Calculated properties

With r2SCAN, we obtain for a random alloy of GaP0.923N0.077 (F-43m) a formation energy of -0.49 eV per atom.
Calculations on TbCrO$_4$ (#141) with r2SCAN yield a formation energy of -2.85 eV per atom.
With r2SCAN+rVV10, we obtain for Sc$_5$SiTe$_5$ (#12) a formation energy of -1.31 eV per atom.
Calculations on a substitutionally disordered alloy of BeSSe (Se content 50.8%) (#216) with r2SCAN yield a formation energy of -1.06 eV per atom.
Calculations on a substitutionally disordered alloy of W$_{1.25}$Ta$_{3.75}$Si$_3$ (#140) with r2SCAN yield a formation energy of -0.51 eV per atom.
With r2SCAN+rVV10, we obtain for Tl$_2$CuCl$_2$F$_2$ (#64) a formation energy of -1.50 eV per atom.
With r2SCAN, we obtain for KGeO2(OH) (Cmc21) a formation energy of -1.73 eV per atom.
With r2SCAN+rVV10, we obtain for a substitutionally disordered alloy of Ag$_{0.625}$Cu$_{0.375}$InSe$_2$ (#122) a formation energy of -0.51 eV per atom.
Calculations on a random alloy of Mo0.75Mn0.25O2 (P42/mnm) with r2SCAN+U yield a formation energy of -2.02 eV per atom.
With r2SCAN+rVV10, we obtain for a substitutionally disordered alloy of Pt$_{0.943}$Po$_{0.057}$S$_2$ (#164) a formation energy of -0.40 eV per atom.
Calculations on a substitutionally disordered alloy of Sr$_2$V$_{0.25}$Ti$_{0.75}$O$_4$ (#139) with r2SCAN+U yield a formation energy of -3.28 eV per atom.
With r2SCAN+rVV10, we obtain for a substitutionally disordered alloy of Ge$_{0.933}$Mg$_{0.067}$Te (#160) a formation energy of -0.10 eV per atom.
Calculations on Zr2NiP (P21/m) with r2SCAN yield a formation energy of -1.08 eV per atom.
With r2SCAN, we obtain for a substitutionally disordered alloy of Zr$_2$Si$_{0.75}$Rh$_{0.25}$ (#140) a formation energy of -0.74 eV per atom.